DFT results

HSE06 ΔSCF on r2SCAN+rVV10 geometries gives an F atom (in ClF2; bonded to Cl; F-Cl 1.77 Å) of reacted ClF3 (split into ClF2HO (with OH from the slab, with no bond to the surface) and F (on Si)) on α-cristobalite SiO₂(101) surface with 4.9 single silanol groups per nm² (coverage 0.61 per nm²) (remark: not checked against measurements; other products may be lower) a F 1s core-level shift vs. the mean of the non-equivalent Cl-bonded F sites in gaseous ClF₃ of -3.48 eV. r2SCAN+rVV10 gives a surface O atom (bonded to 2 Zn, and to Al of the adsorbate; 0.2 Å below the adsorbate-free surface's top heavy atom) beside the adsorbed product of the step O-AlCl2* + H2O → O-AlCl(OH)* + HCl (earlier: AlCl3 monomer binds at O-H and loses Cl as HCl) on amorphous InGaZnO₄ surface at a coverage of 6.9 OH per nm² (coverage 0.86 per nm²) (remark: one small patch, and a learned potential made the glass; the surface is metastable, as it has a lower form; the product may have lower forms) an O-Zn bond length (min) of 1.93 Å, a longest O–Zn bond length of 1.94 Å and an oxygen–aluminum bond distance to the adsorbate of 1.73 Å.